compound & symmetry & method & result \\
\hline
KCuBr2F & P21/m & r2SCAN+rVV10 & separation of the two highest valence bands in the VBM spin channel 0.18 eV \\
lanthanum iron iridium silicide (La$_{2}$FeIrSi$_{4}$) & Amm2 & DFT (r2SCAN) & density of states at the Fermi level 0.45 per eV per atom \\
thallium chromium hafnium selenide (Tl$_{3}$Cr$_{2}$HfSe$_{6}$) & C2/m & DFT (r2SCAN) & mean Bader effective charge Q$_{B}$ of Tl 0.48 e; mean Bader effective charge Q$_{B}$ of Cr 1.24 e; mean Bader effective charge Q$_{B}$ of Hf 2.11 e; mean Bader effective charge Q$_{B}$ of Se -1.01 e \\
intermetallic Ti$_{4}$Pd$_{5}$ & P6$_{3}$/mcm & DFT (r2SCAN) & mean atomic volume 16 Å³/atom \\
sodium neptunium oxide (Na$_{3}$NpO$_{4}$) & Fmmm & DFT (r2SCAN) & G 41.2 GPa; Young modulus 104 GPa; Poisson coefficient 0.26; calculated density 5.82 g/cm^3; K 68.3 GPa; universal anisotropy index A^U 0.66 \\
La4RhAg3 & P4/mmm & DFT (r2SCAN) & CIELAB lightness 76; CIELAB a* -7; CIE b* 3; C* (CIELAB color) 8 \\
calcium gold antimonide (Ca$_{2}$Au$_{3}$Sb) & Fmmm & DFT (r2SCAN) & mean atomic volume 24 Å³/atom \\
palladium zirconium chloride (PdZr$_{6}$Cl$_{15}$) & Im-3m & r2SCAN+rVV10 & mean Pd Bader volume 25.4 Å3; mean Zr Bader volume 13.1 Å3; mean Cl Bader volume 29.3 Å3 \\
sodium lithium ruthenium oxide (Na$_{3}$LiRu$_{2}$O$_{6}$) & C2/m & DFT (r2SCAN) & b-axis hole mass m$_{h}$,b 10 m_0; m* of holes at 5° from the a-axis 26 m_0 \\
potassium erbium thulium telluride (K$_{2}$ErTmTe$_{4}$) & P2/m & r2SCAN+rVV10 & mean Bader effective charge Q$_{B}$ of K 0.79 e; mean Bader effective charge Q$_{B}$ of Er 1.81 e; mean Bader effective charge Q$_{B}$ of Tm 1.82 e; mean Bader effective charge Q$_{B}$ of Te -1.30 e \\
ludwigite B$_{2}$Ni$_{5}$O$_{10}$Sn & - & r2SCAN+U & EFG V$_{zz}$ (Sn) 13.9 ×10²¹ V/m²; Sn-site field-gradient asymmetry parameter 0.49 \\
Mo3Ir & Pm-3n & DFT (r2SCAN) & molybdenum 4d density of states at the Fermi energy per eV per molybdenum atom 1.02; iridium 5d density of states at the Fermi energy per eV per iridium atom 1.10 \\